Calculated properties

At the detailed balance with unit sticking on r²SCAN+rVV10//rev-vdW-DF2 level, the CO2 adsorbate on the Ni/Si-terminated NiSi(111) facet (remark: the same calculation in rev-vdW-DF2 missed its lab check on binding energies) shows a log10 of the desorption rate constant in s⁻¹ (200 °C) of 5.0, a log10 of the desorption rate constant in s⁻¹ (300 °C) of 7.0 and a log10 of the desorption rate constant in s⁻¹ (400 °C) of 8.3.
According to detailed balance with unit sticking on r²SCAN+rVV10//rev-vdW-DF2, PH3 on (110)-oriented tetragonal MoSi2 with a mixed Mo/Si terminating layer (remark: the same calculation in rev-vdW-DF2 missed its lab check on binding energies) has a log10 of the desorption rate constant in s⁻¹ (200 °C) of -0.8, a log10 of the desorption rate constant in s⁻¹ (300 °C) of 2.0 and a log10 of the desorption rate constant in s⁻¹ (400 °C) of 3.9.
According to detailed balance with unit sticking on optB88-vdW//rev-vdW-DF2, NO/Mo(111) (remark: the same calculation in rev-vdW-DF2 missed its lab check on binding energies) has a log10 of the desorption rate constant in s⁻¹ (200 °C) of -19.7, a log10 of the desorption rate constant in s⁻¹ (300 °C) of -13.3 and a log10 of the desorption rate constant in s⁻¹ (400 °C) of -8.9.
According to detailed balance with unit sticking on r²SCAN+rVV10//rev-vdW-DF2, the AlH(CH3)2 adsorbate on the Al/Rh-terminated RhAl(110) facet (remark: the same calculation in rev-vdW-DF2 missed its lab check on binding energies; a bond is so stretched that an adsorbate may be little more than its pieces) has a log10 of the desorption rate constant in s⁻¹ (200 °C) of -11.4, a log10 of the desorption rate constant in s⁻¹ (300 °C) of -6.5 and a log10 of the desorption rate constant in s⁻¹ (400 °C) of -3.1.
At the detailed balance with unit sticking on r²SCAN+rVV10//rev-vdW-DF2 level, SiO/Ir(211) (remark: the same calculation in rev-vdW-DF2 missed its lab check on binding energies) shows a log10 of the desorption rate constant in s⁻¹ (200 °C) of -32.6, a log10 of the desorption rate constant in s⁻¹ (300 °C) of -24.0 and a log10 of the desorption rate constant in s⁻¹ (400 °C) of -18.0.
At the detailed balance with unit sticking on RPBE//rev-vdW-DF2 level, C2H2 on Si-terminated C54-TiSi2(111) (remark: the same calculation in rev-vdW-DF2 missed its lab check on binding energies) shows a log10 of the desorption rate constant in s⁻¹ (200 °C) of -1.8, a log10 of the desorption rate constant in s⁻¹ (300 °C) of 1.5 and a log10 of the desorption rate constant in s⁻¹ (400 °C) of 3.8.
According to detailed balance with unit sticking on optB88-vdW//rev-vdW-DF2, Hacac adsorbed on Ru(10-11) (Hacac: acetylacetone (enol)) (remark: the same calculation in rev-vdW-DF2 missed its lab check on binding energies) has a log10 of the desorption rate constant in s⁻¹ (200 °C) of -2.4, a log10 of the desorption rate constant in s⁻¹ (300 °C) of 1.4 and a log10 of the desorption rate constant in s⁻¹ (400 °C) of 4.1.